First-principles data

Q: What does MACE-MPA-0 (machine-learned potential) give for InAg7O4 in No. 10?
A: The mean atomic volume is 19.0 Å³ per atom.